Computed values

Within DFT (r2SCAN), Fe6Ga2N (Fm-3m) is found to have a magnetic moment of 0.00 μB per atom.
Within DFT (r2SCAN), Sc8C5 (C2/m) is found to have a magnetic moment of 0.00 μB per atom.
Mn2Co2PtSb2 (P-4m2) was studied in DFT (r2SCAN), where its magnetic moment equals 1.52 μB per atom.
Within r2SCAN+U, Cs3Mo2O8 (C2/c) (remark: the magnetic order is undecided) is found to have a magnetic moment of 0.08 μB per atom.
Within DFT (r2SCAN), Cr4AlB5 (Cmcm) (remark: the magnetic order is undecided) is found to have a magnetic moment of 0.00 μB per atom.
Within DFT (r2SCAN), UReB4 (R-3m) is found to have a magnetic moment of 0.00 μB per atom.
Within r2SCAN+rVV10, BaCdSiTe4 (I222) is found to have a magnetic moment of 0.00 μB per atom.
Cu6Te3S (P222) was studied in r2SCAN+rVV10, where its magnetic moment equals 0.00 μB per atom.
Cs11La13N2Se3S20 (Pm) was studied in r2SCANh, where its magnetic moment equals 0.00 μB per atom.
Al3Si2AsS2 (P3m1) was studied in hybrid DFT (HSE06), where its magnetic moment equals 0.00 μB per atom.
Within r2SCAN+rVV10, GaHfSe3 (C2/m) is found to have a magnetic moment of 0.00 μB per atom.
Cs2Cu2TiGeO6 (P21/m) was studied in r2SCAN+rVV10, where its magnetic moment equals 0.00 μB per atom.
Pt5Cd2AlSi7 (Cmm2) was studied in DFT (r2SCAN), where its magnetic moment equals 0.00 μB per atom.
Within r2SCAN+rVV10, Lu2Te3 (C2/m) is found to have a magnetic moment of 0.00 μB per atom.
Within r2SCAN+rVV10, Cu2Ti8Se16I (R3m) is found to have a magnetic moment of 0.00 μB per atom.
W5Ge3 (P4/mmm) was studied in DFT (r2SCAN), where its magnetic moment equals 0.00 μB per atom.
Y2ThNi2 (Pnnm) was studied in DFT (r2SCAN), where its magnetic moment equals 0.16 μB per atom.
IrCu (C2/m) was studied in DFT (r2SCAN), where its magnetic moment equals 0.00 μB per atom.
Within DFT (r2SCAN), Mg3ZnIn8S16 (P2/m) is found to have a magnetic moment of 0.00 μB per atom.
Mg3(SO4)2(SeO4) (Cmcm) was studied in DFT (r2SCAN), where its magnetic moment equals 0.00 μB per atom.
PbHf2GeO8 (I-42m) was studied in DFT (r2SCAN), where its magnetic moment equals 0.00 μB per atom.
Sc3ZrSi3Bi (Cmcm) was studied in r2SCAN+rVV10, where its magnetic moment equals 0.00 μB per atom.
La4BiSe3 (Pmmm) was studied in r2SCAN+rVV10, where its magnetic moment equals 0.00 μB per atom.
Within DFT (r2SCAN), ScZr2N4 (I-42d) is found to have a magnetic moment of 0.00 μB per atom.
Within DFT (r2SCAN), SrNiPd4Zn4 (P4/m) is found to have a magnetic moment of 0.00 μB per atom.
Within r2SCAN+rVV10, NpB6O12 (C2/c) (remark: the magnetic order is undecided) is found to have a magnetic moment of 0.05 μB per atom.
Within DFT (LDA), Y27Ge53 (C2) is found to have a magnetic moment of 0.00 μB per atom.
Within DFT (r2SCAN), Nb11Pd9Te4 (C2/m) is found to have a magnetic moment of 0.00 μB per atom.
Within DFT (r2SCAN), MgRhO3 (R-3) is found to have a magnetic moment of 0.20 μB per atom.
ScAlSe3 (Pnma) was studied in DFT (r2SCAN), where its magnetic moment equals 0.00 μB per atom.
Within DFT (r2SCAN), Ti4Au2AlN2 (P63/mmc) (remark: the magnetic order is undecided) is found to have a magnetic moment of 0.06 μB per atom.
Mg3MnO4 (I4/mmm) was studied in r2SCAN+U, where its magnetic moment equals 0.00 μB per atom.